Computed values

Q: What does r²SCAN give for Ti2MoTc2Co in P-3m1?
A: The atomic volume is 14.4 A^3/atom.

Task: estimate the r²SCAN+U result for Ca2VWO6 in P21/c.
Answer: atomic volume 11.7 A^3/atom

Task: estimate the r²SCANh result for CaCu$_{16}$In$_{8}$B$_{7}$Se$_{31}$Br in P1, no. 1.
Answer: enthalpy of formation -0.45 eV/atom

Q: What does r²SCAN give for RbMoSbO6 in Ima2?
A: The calculated density is 4.81 g/cc, the energy relative to the most stable decomposition products is -22 meV atom⁻¹ and the cohesive energy per atom is 4.83 eV/atom.

Q: What does r²SCAN give for PdSiTe$_{2}$ in I$\bar{4}$2d, no. 122?
A: The calculated density is 5.89 g/cc, the energy relative to the most stable decomposition products is 291 meV atom⁻¹, the cohesive energy per atom is 3.35 eV/atom and the DOS at E$_{F}$ is 0.02 per eV per atom.

Task: estimate the HSE06+D3 result for Cu$_{3}$SbS$_{3}$ in Pnma, no. 62.
Answer: calculated band gap 1.74 eV
Measurements on Cu3SbS3 (I-43m) find a band gap of 1.0 eV (approximate).

Q: What does HSE give for CuGa$_{2}$AsTe$_{2}$ in I$\bar{4}$m2, no. 119?
A: The calculated band gap is 0.93 eV.

Task: estimate the r²SCAN+rVV10 result for CsNi25Sn5Te10 in P4/m.
Answer: modulus of rigidity 17 GPa and elastic modulus (E) 42 GPa

Task: estimate the GGA-PBEsol result for ZrIrSi in Pnma, no. 62.
Answer: enthalpy of formation -1.18 eV/atom

Q: What does DD-r²SCANH with spin-orbit coupling give for Cs$_{2}$WO(O$_{2}$)F$_{4}$ in Cmc2$_{1}$, no. 36?
A: The calculated band gap is 7.59 eV.

Task: estimate the r²SCAN result for CoSc$_{5}$Nb$_{6}$O$_{24}$ in P$\bar{1}$, no. 2.
Answer: maximum magnetic moment on an individual atom 2.87 Bohr magnetons, saturation magnetic polarisation J$_{s}$ 0.00 T and energy change from FM to the most stable non-FM ordering -2.4 meV per magnetic atom

Q: What does r²SCAN give for Ni$_{2}$PtIn$_{2}$Ga$_{4}$ in P$\bar{3}$m1, no. 164?
A: The magnetic moment is 0.00 μ_B/atom.

Task: estimate the r²SCAN result for BaSrGe$_{3}$ in Cmcm, no. 63.
Answer: calculated density 5.12 g/cc, energy relative to the most stable decomposition products 53 meV atom⁻¹, cohesive energy per atom 3.71 eV/atom and DOS at E$_{F}$ 0.56 per eV per atom

Task: estimate the r²SCAN result for In$_{2}$Ti$_{2}$Nb$_{2}$N$_{3}$ in P$\bar{3}$m1, no. 164.
Answer: Wulff-averaged surface energy 1.03 J/m2, surface area fraction of the dominant form on the equilibrium crystal shape 73 %, flatness of the crystal's equilibrium form 1.38, elongation of the Wulff polyhedron 1, sphericity of the Wulff shape 0.83 and E$_{form}$ (5 nm NP) -1.023 eV/atom

Task: estimate the r²SCAN result for LaCo$_{2}$Al$_{9}$ (20$\bar{2}$1) in P6/mmm, no. 191 (NM calculation).
Answer: γ$_{surf}$ 1.31 J/m2

Q: What does r²SCAN give for the (01-12) surface of Li3AcAs2 in P-3m1?
A: The γ$_{surf}$ is 0.68 J/m2.